First-principles data

In the lab, Se (amorphous) shows a formation enthalpy of 5 kJ/mol (relative to trigonal Se). When Se (selenium) [Im$\bar{3}$m] is calculated with GGA-PBE, the enthalpy of formation is 0.30 eV per atom.
When calcium scandium hafnium oxide (CaSc$_{2}$HfO$_{6}$) [P2$_{1}$] is calculated with r²SCAN, the net magnetic moment μ is 0.00 μB/atom.